Computed values

[PET-MAD-S 1.6+D3(BJ) (machine-learned potential)] ordered Ga₀.₅Al₀.₅Te₀.₁₂₅Se₀.₈₇₅ (P3m1, No. 156): lowest optical phonon at the zone centre (negative if imaginary) = 12.71 cm⁻¹
[MACE-MPA-0 (machine-learned potential)] Ag₅Ge (R32, No. 155): lowest optical phonon at the zone centre (negative if imaginary) = 50.67 cm⁻¹
[PET-OMat-S (machine-learned potential)] Ti₂Ir₅Mn (Amm2, No. 38): lowest optical phonon at the zone centre (negative if imaginary) = 78.38 cm⁻¹
[PBEsol] Sn₄P₅ (C2/m, No. 12): lowest optical phonon at the zone centre (negative if imaginary) = 52.80 cm⁻¹
[SevenNet-l3i5 (machine-learned potential)] SrOsFeO6 (P-31m) (remark: not the ground state): lowest optical phonon at the zone centre (negative if imaginary) = 29.15 cm⁻¹
[PBEsol] Mg₃Hg₃Se₂Te₄ (P3m1, No. 156): lowest optical phonon at the zone centre (negative if imaginary) = 16.39 cm⁻¹
[MACE-MPA-0 (machine-learned potential)] BaCa₂ZnSnSiO₈ (P3, No. 143): lowest optical phonon at the zone centre (negative if imaginary) = -59.95 cm⁻¹
[SevenNet-l3i5 (machine-learned potential)] Mg₃WNi₁₂ (P4/mmm, No. 123): lowest optical phonon at the zone centre (negative if imaginary) = 62.18 cm⁻¹
[PET-OMAD-S (machine-learned potential)] MgCdZnSe₃ (Imm2, No. 44): lowest optical phonon at the zone centre (negative if imaginary) = 44.43 cm⁻¹
[SevenNet-0 (machine-learned potential)] SrPbO₃ (I4/mcm, No. 140): lowest optical phonon at the zone centre (negative if imaginary) = -124.4 cm⁻¹
[PET-OMat-S (machine-learned potential)] LaZnGa (Ima2): lowest optical phonon at the zone centre (negative if imaginary) = 64.91 cm⁻¹
[SevenNet-0 (machine-learned potential)] HfCuIn (P6̄2m, No. 189) (remark: doubtful: it relaxed to a cell whose proportions differ from the given one's by over 8%): lowest optical phonon at the zone centre (negative if imaginary) = 39.77 cm⁻¹
[optB88-vdW] PbLaN (P4/nmm, No. 129): lowest optical phonon at the zone centre (negative if imaginary) = 36.02 cm⁻¹
[PBEsol] Ga2Al4N3P3 (P3m1): lowest optical phonon at the zone centre (negative if imaginary) = 56.23 cm⁻¹
[SevenNet-l3i5 (machine-learned potential)] V₅CuFe₄ (P4/mmm, No. 123) (remark: doubtful: it relaxed to a cell whose proportions differ from the given one's by over 8%): lowest optical phonon at the zone centre (negative if imaginary) = 48.71 cm⁻¹
[PET-MAD-S 1.6 (machine-learned potential)] AgAuGa₂Te₈ (P1̄, No. 2): lowest optical phonon at the zone centre (negative if imaginary) = 40.82 cm⁻¹
[HSE03] YTiZrIr2 (I-4m2): lowest optical phonon at the zone centre (negative if imaginary) = 79.88 cm⁻¹
[LDA] YOs₂Ge₂ (I4/mmm, No. 139): lowest optical phonon at the zone centre (negative if imaginary) = 83.90 cm⁻¹
[HSE06] Pd₂CuSn₄ (R3̄m, No. 166): lowest optical phonon at the zone centre (negative if imaginary) = 51.41 cm⁻¹
[SevenNet-0 (machine-learned potential)] MoTi₂NbN₄ (R3m, No. 160): lowest optical phonon at the zone centre (negative if imaginary) = 67.47 cm⁻¹
[PET-OMat-S (machine-learned potential)] Sc₂FeIn (P4/mmm, No. 123): lowest optical phonon at the zone centre (negative if imaginary) = 118.1 cm⁻¹
[vdW-DF-cx] PbTiH₄ (R3̄m, No. 166): lowest optical phonon at the zone centre (negative if imaginary) = -380.4 cm⁻¹
[PET-MAD-S 1.6+D3(BJ) (machine-learned potential)] C₁₁H₆ClO₃P (P1̄, No. 2), 4.5 GPa: lowest optical phonon at the zone centre (negative if imaginary) = 70.89 cm⁻¹
[PET-MAD-S 1.6 (machine-learned potential)] Fr8ZrTiTe8 (Amm2): lowest optical phonon at the zone centre (negative if imaginary) = 15.92 cm⁻¹